Calculated properties

Q: What does r²SCAN+rVV10 give for HfTe3 (space group P2_1/m)?
A: The E_form is -0.73 eV/atom.

Q: What does GGA-PBEsol give for HPdSc (space group P4/nmm)?
A: The E_form is -0.75 eV/atom.

Task: estimate the HSE06 hybrid DFT result for LaNaO3Pd (space group C2/m).
Answer: E_form -2.03 eV/atom

Task: estimate the r2SCAN meta-GGA result for RhV (space group Cmmm).
Answer: E_form -0.44 eV/atom

Task: estimate the optB86b-vdW result for Br4HgPb (space group C2/m).
Answer: E_form -0.64 eV/atom

Task: estimate the r²SCAN+rVV10 result for KSe (space group Immm).
Answer: E_form -1.08 eV/atom

Task: estimate the r2SCAN meta-GGA result for AuHoPb (space group F-43m).
Answer: E_form -0.81 eV/atom

Q: What does GGA-PBE give for KCaPt2P2 (space group P-6m2)?
A: The E_form is -0.85 eV/atom.